Computed values

Calculations on substitutional Si on the Ir site at the Σ3 (112)[1-10] symmetric tilt grain boundary of CsCl-type IrAl (most stable site, one solute atom per 0.88 nm²) with r2SCAN yield a closest Si-Ir separation at the solute atom of 2.41 Å, a closest Si-Al separation at the solute atom of 2.63 Å, a Bader charge on the Si solute atom of -0.31 e and a Voronoi volume of the Si solute of 14.1 Å³.